First-principles data

* Σ61 (954)[-111] symmetric tilt grain boundary in fcc Ir: DFT-r2SCAN smallest distance between two Ir atoms 2.52 Å